Task: estimate the r²SCAN ΔSCF on r²SCAN+rVV10 geometries result for an O atom (in CH2O2; bonded to C, and to Si of the surface) of reacted HCOOH (inserted into a surface Si-Si bond) on Si(100)-(2×1), with one OH and one H on each dimer, and every OH on the same side of the row (coverage 0.85 per nm²) (remark: other products may be lower).
Answer: O 1s XPS peak position on a binding-energy scale zeroed at the adsorbate-free surface's vacuum level and calibrated with one measured line 536.26 eV

Q: What does PBEsol ΔSCF on r²SCAN+rVV10 geometries give for a surface O atom (bonded to H and Si, and to Ru of the adsorbate; level with the adsorbate-free surface's top heavy atom) beside the adsorbed product of the step O-H* + RuCp2 → O-Ru(C5H5)* + CpH on α-cristobalite SiO2(101) with 4.9 single silanols per nm² (coverage 0.61 per nm²) (remark: its lab check passed, but had no case like this; the product may have lower forms)?
A: The O 1s XPS peak position on a binding-energy scale zeroed at the adsorbate-free surface's vacuum level and calibrated with one measured line is 539.19 eV and the O 1s binding energy shift relative to the substrate peak is 1.25 eV.

Q: What does PBEsol ΔSCF on HSE06 geometries give for the mean line of the regular O atoms inside the amorphous In3GaZn2O8 in a stack of bilayer of a-Al2O3 on top of a-In3GaZn2O8 (remark: one small model of the interface)?
A: The O 1s photoelectron binding energy Eb (from the a-In3GaZn2O8 valence-band top, scale anchored to one experimental line) is 528.94 eV.

Q: What does RPBE ΔSCF on r²SCAN+rVV10 geometries give for an O atom (in CHO2; bonded to H and C) of reacted HCOOH (split into CHO2 (on Al and Ru) and H (on Ru)) on clean RuAl(110) (coverage 1.00 per nm²) (remark: its lab check passed, but had no case like this; other products may be lower)?
A: The binding energy of the O 1s photoemission line (zero at the Fermi level, calibrated using one measured line) is 532.77 eV.

Task: estimate the RPBE ΔSCF on r²SCAN+rVV10 geometries result for an O atom (in O2; bonded to O, and to Ti of the surface; one of 2 alike) of reacted O3 (split into O (on Ti) and O2 (on Ti)) on TiN(111), with a full layer of O in the places of the next N, and H on one O in three (coverage 1.08 per nm²) (remark: its lab check passed, but had no case like this; an idealized termination; other products may be lower).
Answer: binding energy of the O 1s photoemission line (zero at the Fermi level, calibrated using one measured line) 531.40 eV

Task: estimate the PBEsol ΔSCF on r²SCAN+rVV10 geometries result for an O atom (bonded to 3 Mo of the surface) of reacted MeSO3H (split into CH3OS (on Mo), O (on Mo) and OH (on Mo)) on uncovered (110) face of molybdenum (coverage 0.89 per nm²) (remark: its lab check passed, but had no case like this; other products may be lower).
Answer: binding energy of the O 1s photoemission line (zero at the Fermi level, calibrated using one measured line) 530.42 eV

Q: What does HSE06 ΔSCF on r²SCAN+rVV10 geometries give for a surface O atom (bonded to 3 Al, and to In of the adsorbate; 1.7 Å below the adsorbate-free surface's top heavy atom) beside reacted InMe3 (split into C2H6In (on O) and CH3 (on Al)) on amorphous Al2O3 with 7.2 OH groups/nm² (coverage 0.90 per nm²) (remark: its lab check passed, but had no case like this; one small patch, and a learned potential made the glass; the surface is metastable, as it has a lower form; other products may be lower)?
A: The O 1s XPS peak position on a binding-energy scale zeroed at the adsorbate-free surface's vacuum level and calibrated with one measured line is 536.02 eV and the O 1s binding energy shift relative to the substrate peak is 0.03 eV.

Task: estimate the LAK ΔSCF on r²SCAN geometries result for an O atom (bonded to 3 Zr at 2.13 to 2.35 Å and 1 Ti at 2.15 Å; 2.2 Å into the monoclinic ZrO2(010) from the electrode's outer plane) in a stack of TiN(001)/ZrO2(010)/TiN(001) heterostructure with ZrO2 in the monoclinic phase (remark: atoms' shifts narrowly missed their lab check; one small model of the interface; the stack has a lower, rebuilt form; the stack's own moments are left out; the oxide's binding energies are probably too high).
Answer: oxygen 1s photoelectron binding energy Eb below the Fermi level, calibrated to one experimental reference line 531.09 eV

Task: estimate the HSE06 ΔSCF on r²SCAN+rVV10 geometries result for an O atom (in C3H8AlO2; bonded to C and Al, and to Ga of the surface) of the adsorbed product of the step O-AlMe(OiPr)* + H2O → O-Al(OH)(OiPr)* + CH4 (earlier: AlMe2(OiPr) monomer binds at O-H and loses Me as CH4) on amorphous InGaZnO4 with 6.9 OH groups/nm² (coverage 0.86 per nm²) (remark: its lab check passed, but had no case like this; one small patch, and a learned potential made the glass; the surface is metastable, as it has a lower form; the product may have lower forms).
Answer: O 1s XPS peak position on a binding-energy scale zeroed at the adsorbate-free surface's vacuum level and calibrated with one measured line 537.12 eV and O 1s binding energy shift relative to the substrate peak 2.58 eV

Q: What does r²SCAN ΔSCF on r²SCAN+rVV10 geometries give for a surface O atom (bonded to Ir, and to C of the adsorbate; 0.7 Å above the adsorbate-free surface's top heavy atom) beside reacted Mo(CO)6 (split into C5MoO5 (on Ir and O) and CO (on Ir)) on 0.25 ML O(fcc)/Ir(111)-(2×2) (coverage 0.98 per nm²) (remark: its lab check passed, but had no case like this; other products may be lower)?
A: The binding energy of the O 1s photoemission line (zero at the Fermi level, calibrated using one measured line) is 530.73 eV.

Q: What does PBEsol ΔSCF on r²SCAN+rVV10 geometries give for an O atom (bonded to C, and to 2 Ru of the surface) of intact adsorbed benzaldehyde on uncovered (0001) face of ruthenium (coverage 0.99 per nm²) (remark: its lab check passed, but had no case like this)?
A: The binding energy of the O 1s photoemission line (zero at the Fermi level, calibrated using one measured line) is 530.74 eV.

Task: estimate the HSE06 ΔSCF on r²SCAN+rVV10 geometries result for a surface O atom (bonded to H and Ga, and to Mo of the adsorbate; 0.1 Å below the adsorbate-free surface's top heavy atom; one of 2 alike) beside the adsorbed product of the step O-H* + MoO2Cl2 → O-MoO2Cl* + HCl on GaN(0001) with 0.75 ML OH and 0.25 ML H2O together capping every top Ga atom (coverage 0.95 per nm²) (remark: its lab check passed, but had no case like this; the slab has an unscreened polarization field; the surface is metastable, as it has a lower form; the slab's own field lowers the top's lines by roughly 0.2 eV against the substrate's; the product may have lower forms).
Answer: O 1s XPS peak position on a binding-energy scale zeroed at the adsorbate-free surface's vacuum level and calibrated with one measured line 536.44 eV

Q: What does r²SCAN ΔSCF on r²SCAN+rVV10 geometries give for an O atom (in C4H13HfN2O; bonded to H and Hf) of the adsorbed product of the step O-Hf(NMe2)3* + H2O → O-Hf(NMe2)2(OH)* + HNMe2 (earlier: Hf(NMe2)4 binds at O-H and loses NMe2 as HNMe2) on (-111)-oriented monoclinic HfO2 after surface hydroxylation (2.3 × 10¹⁴ terminal and 2.3 × 10¹⁴ bridging OH groups/cm²) (coverage 0.76 per nm²) (remark: its lab check passed, but had no case like this; the product may have lower forms)?
A: The O 1s XPS peak position on a binding-energy scale zeroed at the adsorbate-free surface's vacuum level and calibrated with one measured line is 536.71 eV, the O 1s binding energy shift relative to the substrate peak is 1.50 eV, the O 1s core-level shift excluding final-state screening, relative to the same line of the substrate is 0.13 eV and the O 1s final-state shift vs. the substrate line is 1.37 eV.

Q: What does HSE06 ΔSCF on r²SCAN+rVV10 geometries give for an O atom (bonded to Mo, and to Ga of the surface; one of 2 alike) of intact adsorbed MoO2Cl2 on clean GaAs(110) (coverage 0.74 per nm²) (remark: its lab check passed, but had no case like this; less sure, as electrons probably drifted into a level that the hole pulls down)?
A: The O 1s XPS peak position on a binding-energy scale zeroed at the adsorbate-free surface's vacuum level and calibrated with one measured line is 536.12 eV.

Q: What does r²SCAN ΔSCF on r²SCAN+rVV10 geometries give for an O atom (bonded to C; one of 5 alike) of intact adsorbed Mo(CO)6 on bare CoSi2(111), ending in a Si-Co-Si trilayer (coverage 0.91 per nm²) (remark: its lab check passed, but had no case like this; at best metastable, as a reacted form is lower)?
A: The binding energy of the O 1s photoemission line (zero at the Fermi level, calibrated using one measured line) is 533.31 eV.

Task: estimate the r²SCAN ΔSCF result for an O atom (bonded to 1 W at 2.05 Å and 2 Zr at 2.14 to 2.19 Å; 2.6 Å from the defect's centre; 2.0 Å into the orthorhombic Hf0.5Zr0.5O2 from the electrode's outer plane that the polarization points towards) at H on O's site (1.1 Å outside the electrode's outer plane that the polarization points towards) in a stack of orthorhombic Hf0.5Zr0.5O2 sandwiched between W(001) electrodes with 6.0 additional O atoms/nm² (remark: atoms' shifts narrowly missed their lab check; one small model of the interface; the stack has a lower, rebuilt form; includes a wider rearrangement of the stack; the oxide's binding energies are probably too high).
Answer: oxygen 1s photoelectron binding energy Eb below the Fermi level, calibrated to one experimental reference line 530.41 eV